Computed values

monoclinic ordered AuBS₀.₅TeSe₀.₅ (C2)
functional: r²SCAN
lowest zone-center optical phonon frequency (negative if imaginary): -28.22 1/cm

tetragonal TiCu₃Al₂ (P4/mmm)
functional: r²SCAN
lowest zone-center optical phonon frequency (negative if imaginary): 119.7 1/cm

rhombohedral Ba₃V₂O₈ (barium orthovanadate) (R3̄m), 12 GPa
functional: GGA-PBEsol
lowest zone-center optical phonon frequency (negative if imaginary): 51.65 1/cm
mean electronic dielectric constant ε∞: 4.352
mean long-wavelength refractive index: 2.086
double refraction (ne − no): 0.015

tetragonal Sc₃PtIn₂ (P4/mmm)
functional: HISS
lowest zone-center optical phonon frequency (negative if imaginary): 45.09 1/cm